Simulation summary

At the HSE06 ΔSCF on r²SCAN+rVV10 geometries level, an O atom (in a molecule with no bond to the surface; bonded to H and C; donating an H bond to O) of intact adsorbed EtCOOH on OH/H-terminated Si(100)-(2×1) (one of each per dimer, all OH on the same side of the dimer row) (coverage 0.85 per nm²) (remark: not checked against measurements; the surface is metastable, as it has a lower form; at best metastable, as a reacted form is lower) shows a core-level O 1s binding-energy shift (relative to O bonded to H and C in gaseous EtCOOH) of -1.94 eV.
At the LAK ΔSCF on r²SCAN geometries level, the O atom (of those within 4 Å) whose 1s level changes most at an O vacancy holding two H (charge 0) in amorphous Ga-Zn-O with Ga:Zn = 5:1 (remark: not checked against measurements; a learned potential made the glass; some sites include a lasting rearrangement of the glass) shows an average O 1s chemical shift from the mean oxygen binding energy in the defect-free film (8 sites) of 0.09 eV, a minimum ΔEB(O 1s) over 8 sites, referenced to the mean for O in the defect-free film of -0.63 eV, a ΔBE(O 1s) relative to the O mean in the defect-free film (max of 8 sites) of 1.05 eV and a 1-standard-deviation spread of the O 1s XPS chemical shift over 8 sites of 0.57 eV.
According to PBEsol ΔSCF on HSE06 geometries, an O atom (bonded to 3 Zr at 1.94 to 2.27 Å; 2.5 Å from the defect's centre; 3.4 Å into the amorphous ZrO2 from the SiO2/ZrO2 interface nearest the channel's lower face) at interstitial O (charge -2; 3.2 Å into the amorphous ZrO2 from the SiO2/ZrO2 interface nearest the channel's lower face) in a stack of ZrO2/SiO2 on a (001)-oriented silicon substrate (remark: atoms' shifts narrowly missed their lab check; one small model of the interface; includes a wider rearrangement of the stack; without the defect, a final state kept from drawing electrons into an empty level) has an O 1s BE shift vs. the same atom without the defect of -0.42 eV, an initial-state term of ΔEB(O 1s) relative to the same atom in the defect-free model of -0.44 eV and a final-state term of ΔEB(O 1s) relative to the same atom in the defect-free model of 0.02 eV.
At the r²SCAN ΔSCF level, an O atom (neighbours Ga at 1.85 Å (which has 4 O), Ga at 1.95 Å (4 O), In at 2.19 Å (6 O), Zn at 2.29 Å (4 O)) in In-Ga-Zn oxide (amorphous, 2:1:1 metal atomic ratio) (defect-free, quenched sample 8) (remark: not checked against measurements; a learned potential made the glass) shows a core-electron binding energy shift ΔCEBE of O 1s from the O mean in the defect-free film of 1.00 eV.
At the PBEsol ΔSCF on HSE06 geometries level, an O atom (bonded to 3 In at 2.06 to 2.33 Å; 2.1 Å from the defect's centre; 2.5 Å into the amorphous InGaZn4O7 from the interface) at an O vacancy (charge +2; 1.4 Å into the amorphous InGaZn4O7 from the interface) in a stack of a-Al2O3-coated a-InGaZn4O7 (remark: atoms' shifts narrowly missed their lab check; one small model of the interface) shows an O 1s BE shift vs. the same atom without the defect of 0.71 eV, an initial-state term of ΔEB(O 1s) relative to the same atom in the defect-free model of 0.78 eV and a final-state term of ΔEB(O 1s) relative to the same atom in the defect-free model of -0.07 eV.
At the PBEsol ΔSCF on HSE06 geometries level, an O atom (bonded to 2 Si at 1.63 to 1.66 Å with an angle of 164°; 3.5 Å from the defect's centre; 1.0 Å into the amorphous SiO2 from the interface at the Si face (0001) of 4H-SiC) at an O vacancy with added F (charge 0; spin moment 1 μB; 1.0 Å into the amorphous SiO2 from the interface at the Si face (0001) of 4H-SiC) in a stack of SiO2 on 4H-SiC(0001) and (000-1) (remark: atoms' shifts narrowly missed their lab check; one small model of the interface; the mean of any spin-split line) shows an O 1s BE shift vs. the same atom without the defect of 0.04 eV.
According to PBEsol ΔSCF on HSE06 geometries, an O atom (bonded to 2 Si at 1.61 to 1.67 Å with an angle of 126°; 2.4 Å from the defect's centre; 0.8 Å into the amorphous Si3N4 from the interface) at a Si dangling bond (backed by two N and one O) with added Br (charge 0; 0.2 Å into the amorphous SiO2 from the interface) in a stack of layer of SiO2 on top of Si3N4 (remark: atoms' shifts narrowly missed their lab check; one small model of the interface; includes this model's interface dipole) has an O 1s core-level shift with respect to the mean binding energy in the interior of a-SiO2 without the defect of -0.34 eV, a ΔE_init(O 1s) relative to the mean binding energy inside defect-free a-SiO2 of 0.38 eV and a total minus initial-state O 1s BE shift, both measured from the mean line inside the amorphous SiO2 with the defect absent of -0.72 eV.
According to HSE06 ΔSCF on r²SCAN+rVV10 geometries, an O atom (in BrHOSb; bonded to H and Sb; accepting an H bond from O, donating an H bond to O) of the adsorbed product of the step O-SbBr2* + H2O → O-SbBr(OH)* + HBr (earlier: SbBr3 binds at O-H and loses Br as HBr) on (101)-oriented α-cristobalite SiO2 with a single-silanol surface concentration of 4.9 × 10¹⁴ cm⁻² (coverage 0.61 per nm²) (remark: not checked against measurements; the product may have lower forms; less sure, as electrons probably drifted into a level that the hole pulls down) has an O 1s binding energy shift relative to O bonded to 2 H in gas-phase H2O of -2.11 eV.
According to PBEsol ΔSCF on r²SCAN+rVV10 geometries, an O atom (in C9H21O3Ti; bonded to C and Ti; accepting an H bond from O; one of 2 alike) of the adsorbed product of the step O-H* + Ti(OiPr)4 → O-Ti(OiPr)3* + iPrOH on HfO2 (amorphous, 6.7 surface OH per nm²) (coverage 0.84 per nm²) (remark: not checked against measurements; one small patch, and a learned potential made the glass; the product may have lower forms) has a ΔBE of O 1s with respect to O bonded to C and Ti in isolated gas-phase titanium tetraisopropoxide of -0.97 eV.
At the r²SCAN ΔSCF level, an O atom (neighbours Ga at 1.90 Å (which has 4 O), Zn at 2.02 Å (4 O), In at 2.13 Å (5 O), In at 2.32 Å (5 O); 1.67 Å from the defect) at an O vacancy (charge +2; the missing O was bonded to 2 In, 1 Ga and 1 Zn; nearest metals Ga at 1.6 Å, Zn at 2.1 Å, In at 2.6 Å, In at 2.8 Å and Zn at 3.4 Å) in In-Ga-Zn oxide (amorphous, 2:1:2 metal atomic ratio) (remark: not checked against measurements; a learned potential made the glass; without the cell's charged background, about 0.2 eV higher per unit of positive charge) shows a core-electron binding energy shift ΔCEBE of O 1s from the O mean in the defect-free film of 0.45 eV.
According to r²SCAN ΔSCF on r²SCAN+rVV10 geometries, a surface O atom (bonded to 3 La, and to Si of the adsorbate; 0.1 Å below the adsorbate-free surface's top heavy atom) beside reacted SiH2I2 (split into H2ISi (on O) and I (on La)) on hydroxylated hexagonal La2O3(0001) with a surface OH concentration of 10.0 × 10¹⁴ cm⁻² (coverage 0.83 per nm²) (remark: its lab check passed, but had no case like this; one of several forms of this termination; the surface is metastable, as it has a lower form; the substrate's O line converged slowly; other products may be lower; a little less sure, as it converged slowly) has a XPS chemical shift of O 1s from the substrate component of 1.84 eV and a screening component of the substrate-referenced oxygen 1s binding-energy shift of 0.91 eV.
According to PBEsol ΔSCF on HSE06 geometries, an O atom (bonded to 3 Hf at 2.03 to 2.17 Å; 5.2 Å from the defect's centre; 1.1 Å into the amorphous HfO2 from the SiO2/HfO2 interface nearest the channel's upper face) at an O vacancy (charge 0; 0.1 Å into the amorphous SiO2 from the SiO2/HfO2 interface nearest the channel's upper face) in a stack of HfO2/SiO2 on Si(001) (remark: atoms' shifts narrowly missed their lab check; one small model of the interface; without the defect, a final state kept from drawing electrons into an empty level; a final state kept from drawing electrons into an empty level) has an O 1s BE shift vs. the same atom without the defect of 0.03 eV, an initial-state term of ΔEB(O 1s) relative to the same atom in the defect-free model of 0.03 eV and a final-state term of ΔEB(O 1s) relative to the same atom in the defect-free model of 0.00 eV.
At the LAK ΔSCF on r²SCAN geometries level, an O atom (bonded to 1 Si at 1.62 Å and 1 La at 2.20 Å with an angle of 149°; bonded to the added La; 3.7 Å into the amorphous SiO2 from the electrode's outer plane) at La on Si's site (2.9 Å into the amorphous SiO2 from the electrode's outer plane) in a stack of amorphous SiO2 between TiN(001) electrodes with 1.7 more O per nm² (remark: atoms' shifts narrowly missed their lab check; one small model of the interface; atoms move off their sites) shows an O 1s BE shift vs. the same atom without the defect of -2.13 eV.
At the HSE06 ΔSCF on r²SCAN geometries level, an O atom (neighbours In at 2.06 Å (which has 6 O), In at 2.07 Å (6 O), In at 2.20 Å (6 O)) in amorphous In-Zn oxide (In:Zn = 5:1) (defect-free, quenched sample 3) (remark: not checked against measurements; a learned potential made the glass) shows a core-electron binding energy shift ΔCEBE of O 1s from the O mean in the defect-free film of -0.50 eV.
At the r²SCAN ΔSCF level, an O atom (neighbours Ga at 1.84 Å (which has 4 O), Ga at 1.86 Å (4 O), Zn at 1.96 Å (4 O)) in amorphous Ga-Zn-O with Ga:Zn = 2:1 (defect-free, quenched sample 5) (remark: not checked against measurements; a learned potential made the glass) shows a core-electron binding energy shift ΔCEBE of O 1s from the O mean in the defect-free film of 0.17 eV.
At the LAK ΔSCF on r²SCAN geometries level, an added O atom (bonded to 1 Al at 1.86 Å and 3 Mo at 2.08 to 2.19 Å; 1.1 Å outside the electrode's outer plane) at interstitial O (1.1 Å outside the electrode's outer plane) in a stack of amorphous Al2O3 film with Mo(110) top and bottom electrodes and 6.2 × 10¹⁴ cm⁻² of extra oxygen (remark: atoms' shifts narrowly missed their lab check; one small model of the interface; the stack has a lower, rebuilt form; the shift's zero is unsure by a few tenths of an eV) shows an O 1s BE shift (reference: mean peak position in defect-free amorphous Al2O3, 3–5.5 Å from the metal) of -1.43 eV.
According to PBEsol ΔSCF on r²SCAN+rVV10 geometries, an O atom (in CH4GaO; bonded to H and Ga, and to Zn of the surface) of the adsorbed product of the step O-GaMe2* + H2O → O-GaMe(OH)* + CH4 (earlier: GaMe3 binds at O-H and loses Me as CH4) on ZnO(0001) (wurtzite, hydroxylated, 5.6 bridging OH/nm²) (coverage 0.92 per nm²) (remark: not checked against measurements; the slab has an unscreened polarization field; the product may have lower forms) has an O 1s binding energy shift relative to O bonded to 2 H in gas-phase H2O of -4.85 eV.
At the HSE06 ΔSCF on r²SCAN geometries level, a Re dopant on a Mg site in MgO (charge -1, atom: O with 5 Mg at 1.98 to 2.08 Å and 1 Re at 2.26 Å, 2.3 Å from the defect) (remark: such values missed their lab check) shows an O 1s core-level shift relative to the perfect crystal of -0.54 eV.
At the r²SCAN ΔSCF on r²SCAN+rVV10 geometries level, an O atom (bonded to C, and to Al of the surface; O-C 1.17 Å, O-surface Al 2.05 Å; one of 2 alike) of intact adsorbed dicobalt hexacarbonyl tert-butylacetylene on bare (0001) surface of α-Al2O3 (coverage 0.73 per nm²) (remark: not checked against measurements; a bond of the surface opens; less sure, as electrons probably drifted into a level that the hole pulls down) shows a core-level O 1s binding-energy shift (relative to O bonded to C in gaseous CCTBA) of 0.22 eV and a final-state (screening) part of the O 1s shift (relative to O bonded to C in gaseous CCTBA) of -1.01 eV.
According to HSE06 ΔSCF, an O atom (bonded to 1 H at 0.97 Å and 2 In at 2.09 to 2.18 Å; bonded to the added H; 2.7 Å into the amorphous In2O3 from the interface) at interstitial H (charge +1; 2.1 Å into the amorphous In2O3 from the interface) in a stack of amorphous HfO2 on amorphous In2O3 (remark: atoms' shifts narrowly missed their lab check; one small model of the interface) has an O 1s core-level shift with respect to the mean binding energy in the interior of a-In2O3 without the defect of 1.78 eV.
At the HSE06 ΔSCF on r²SCAN geometries level, an O atom (of a hydroxyl; neighbours Zn at 1.99 Å (which has 4 O), In at 2.27 Å (6 O), In at 2.36 Å (6 O); H at 0.967 Å; 0.97 Å from the defect) at interstitial H (charge +1; as a hydroxyl; nearest metals Zn at 2.4 Å, In at 2.6 Å, In at 2.7 Å, Zn at 2.9 Å and Zn at 3.0 Å) in In-Ga-Zn oxide (amorphous, 1:1:2 metal atomic ratio) (remark: a learned potential made the glass; without the cell's charged background, about 0.2 eV higher per unit of positive charge) shows a core-electron binding energy shift ΔCEBE of O 1s from the O mean in the defect-free film of 1.81 eV.
According to HSE06 ΔSCF on r²SCAN geometries, an O atom (of a hydroxyl; neighbours In at 2.17 Å (which has 6 O), In at 2.21 Å (5 O), In at 2.38 Å (6 O); H at 0.971 Å; 0.97 Å from the defect) at interstitial H (charge +1; as a hydroxyl; nearest metals In at 2.7 Å, In at 2.7 Å, In at 2.7 Å, In at 3.2 Å and In at 3.8 Å) in non-crystalline In2O3 (remark: a learned potential made the glass; the structure isn't a minimum in HSE06; without the cell's charged background, about 0.2 eV higher per unit of positive charge) has a core-electron binding energy shift ΔCEBE of O 1s from the O mean in the defect-free film of 2.08 eV.
According to r²SCAN ΔSCF, an O atom (neighbours Ga at 1.83 Å (which has 4 O), Ga at 1.83 Å (4 O), Zn at 1.95 Å (4 O)) in amorphous Ga-Zn-O with Ga:Zn = 1:1 (defect-free, quenched sample 5) (remark: not checked against measurements; a learned potential made the glass) has a core-electron binding energy shift ΔCEBE of O 1s from the O mean in the defect-free film of 0.22 eV.
At the r²SCAN ΔSCF on HSE06 geometries level, an O atom (bonded to 2 Al at 1.77 Å and 1 Ga at 2.01 Å; 2.3 Å from the defect's centre; 0.9 Å into the amorphous Al2O3 from the interface at the Ga face (0001) of Al0.25Ga0.75N) at interstitial H (charge -1; 0.3 Å into the amorphous Al2O3 from the interface at the Ga face (0001) of Al0.25Ga0.75N) in a stack of Al2O3/Al0.25Ga0.75N(0001) stack (remark: atoms' shifts narrowly missed their lab check; one small model of the interface; the glass has partly ordered) shows an O 1s core-level shift with respect to the mean binding energy in the interior of a-Al2O3 without the defect of -0.94 eV.